Crystal  System  Theory  Remark  Smallest bond length d(Zr–O) [angstrom]  max. Zr-O bond distance [angstrom]  Zr–O(ads) bond length [angstrom]
pristine (-111) facet of m-ZrO₂  surface Zr atom (bonded to 6 O, and to O of the adsorbate; 1.0 Å below the adsorbate-free surface's top heavy atom; one of 2 alike) beside intact adsorbed hexafluoroacetylacetone (enol), at a coverage of 0.75/nm²  r2SCAN+rVV10  at best metastable, as a reacted form is lower  2.09  2.32  2.13